First-principles data

formula, space group, case, method, remark, result
AuNbSbTe4, #62, -, r2SCAN+rVV10, -, formation enthalpy -0.27 eV atom⁻¹
Ac2I3N, #2, -, vdW-DF-cx, -, average volume per atom 34.1 Å3/atom
BiCu2V, #123, -, r2SCAN+rVV10, -, highest magnetic moment on any atom 1.77 μ_B; μ0M 0.00 T; magnitude of the spin polarization at the Fermi level 0.00 %
BiPaO4, R-3m, -, HSE06, -, Young's modulus E from the HSE06 hybrid functional 197 GPa; shear modulus (HSE06) 74 GPa; bulk modulus calculated with the HSE06 hybrid functional 196 GPa; acoustic impedance Z 54.9 MRayl
Mn3SiZr2, #194, -, PBEsol, the magnetic order is undecided, highest magnetic moment on any atom 0.72 μ_B; μ0M 0.00 T; magnitude of the spin polarization at the Fermi level 0.00 %; energy by which FM order is favored over the best competing order -1 meV per magnetic atom
As2Ge4MnSr3, #164, -, r²SCAN, -, total magnetic moment per atom 0.00 μ_B/atom
GeTe4Tm2, #91, -, r2SCAN+rVV10, -, formation enthalpy -1.13 eV atom⁻¹
AlCMo2 MAX phase, #194, -, PBEsol+DMFT at 600 K with a fixed double counting, -, share of the density of states projected onto magnetic ions at the poorer gap edge in dynamical mean-field theory (0 if there is no gap or a wide band sets it) 0.00 %
B4MnNb2SiV5, #103, -, r²SCAN, -, calculated density 6.49 g/cm³; decomposition energy (negative if stable) 66 meV/atom; cohesive energy per atom 5.99 eV atom⁻¹; electronic density of states at the Fermi level N(EF) 0.37 per eV per atom
In3N, R3m, -, r²SCAN, -, total magnetic moment per atom 0.00 μ_B/atom
MnFeB2, Pmn21, -, PBEsol, -, calculated density 6.96 g/cm³; decomposition energy (negative if stable) -4 meV/atom; electronic density of states at the Fermi level N(EF) 0.54 per eV per atom
Cu3P, P63cm, "(11-21) surface, another cut", r2SCAN+rVV10, -, surface energy σ 1.14 J/m^2
Zr2Nb4Mn7, R-3m, "(11-26) surface, no spin", PBEsol, -, work function Φ 4.09 eV
In2O7W, #15, -, r2SCAN+rVV10, -, total magnetic moment per atom 0.00 μ_B/atom
Ga2HfO5, #15, -, r²SCAN, -, calculated energy band gap 4.10 eV
spinel Al2MgS4(311) slab, -, -, r²SCAN, -, surface energy σ 0.70 J/m^2